DFT results

ZrTiS<sub>3</sub>Se in No. 156, Hf dopant on a Zr site (Hf<sub>Zr</sub>), substitution level 1/4 / r²SCAN+rVV10 (remark: doubtful: it includes the strain energy of another functional's geometry) / substitution energy -0.1 eV
SnGe<sub>2</sub> in No. 187, neutral Ge interstitial (Ge<sub>i</sub>), in the tin-rich limit, using a cell of 36 atoms / PBE+D3(BJ) / defect formation energy 1.7 eV
Hf<sub>2</sub>ZrSe<sub>6</sub>, free-standing 2D crystal / HSE06@PBE / ionization energy 5.9 eV
Ti3HfCN3 in R3m / PET-OMat-S (machine-learned potential) / lowest optical phonon at the zone centre (negative if imaginary) 114.0 cm⁻¹
delafossite LaCuO<sub>2</sub>, Sr dopant on a La site (Sr<sub>La</sub>), substitution level 1/8 / PBEsol / theoretical widest gap near the Fermi level 2.493 eV / theoretical gap between filled and empty levels 0.000 eV
(10-10) Mo<sub>3</sub>CrN<sub>4</sub> surface in No. 164, film thickness 4.9 Å / r2SCAN (remark: doubtful) / work function 4.8 eV
(010) GeSiO<sub>4</sub> surface in No. 65, film thickness 12.4 Å / PBE+D3 / electron affinity 5.7 eV
HfZrTiSe<sub>6</sub> in No. 146, free-standing 2D crystal, layer number N = 1 / PBE+D3(BJ) / mean distance to the nearest neighbour 2.603 Å / height between the outermost atoms 3.160 Å / lattice constant a 6.344 Å
2H beta-GaSe, Si dopant on a Ga site (Si<sub>Ga</sub>), substitution level 1/16 / LDA (remark: doubtful: it includes the strain energy of another functional's geometry) / substitution energy 1.5 eV
FeCoNi in Imm2, (010) surface, 5.3 Å film / PBEsol / surface energy 2.8 J/m2
(010) HfZrO<sub>4</sub> surface in No. 59, film thickness 5.4 Å / HSE06@PBE / electron affinity 1.7 eV
GaScAl<sub>2</sub>O<sub>6</sub> in No. 14 / r2SCAN / hole mass (harmonic mean over directions) 1.457 m_e
Al6As3PSb2 in C2 / PBEsol / theoretical band gap 1.0 eV
ZnO, N dopant on an O site (N<sub>O</sub>), 12.5% N doping / r2SCAN / theoretical widest gap near the Fermi level 0.877 eV / theoretical gap between filled and empty levels 0.000 eV; vs experiment: undoped ZnO (wurtzite, P63mc): band gap 3.37 eV (bulk)
TiSSe in No. 160 / r²SCAN+rVV10 (remark: doubtful) / density of states within about 0.2 eV of the Fermi level 0.172 states/eV per atom
SnGe<sub>2</sub>Te<sub>3</sub> in No. 8 / GLLB-SC / theoretical band gap 0.5 eV
In4AlP5 in R3m / PET-OMat-S (machine-learned potential) / elastic constant C44 29.51 GPa / Poisson's ratio (Hill average) 0.272 / Vickers hardness (empirical estimate) 5.049 GPa / longitudinal speed of sound in a polycrystal 5.030 km/s / transverse speed of sound in a polycrystal 2.816 km/s / elastic Debye temperature 318.1 K
rocksalt HfN in No. 225 / r2SCAN / density of states within about 0.2 eV of the Fermi level 0.302 states/eV per atom / mean Fermi velocity 10.99 10⁵ m/s
(001) HfTa<sub>2</sub>Si<sub>6</sub> surface in No. 21, film thickness 6.6 Å / PBEsol / surface energy 2.6 J/m2
LaBiO<sub>2</sub>I<sub>2</sub> in No. 99 / PBE+D3(BJ) / hole mass (harmonic mean over directions) 0.760 m_e / shear modulus (Hill average) 20.91 GPa / Young's modulus (Hill average) 51.78 GPa / elastic constant C11 101.3 GPa / elastic constant C12 33.49 GPa
Ti8C5 in R-3m, neutral Ti vacancy (3-fold site), 26-atom cell / PBEsol / density of states within about 0.4 eV of the Fermi level 0.601 states/eV per atom
(100) LiGaO<sub>2</sub> surface in No. 33, film thickness 5.4 Å / PBEsol / mean distance to the nearest neighbour 1.807 Å / distance between the film's outermost nuclei 3.190 Å / shortest distance between two atoms 1.803 Å
WMoGeSi3 in Amm2 / PBEsol / energy of formation -0.4 eV/atom
Ga<sub>5</sub>Al<sub>3</sub>N<sub>3</sub>As<sub>5</sub> in No. 156 / MS2 / density of states within about 0.4 eV of the Fermi level 0.055 states/eV per atom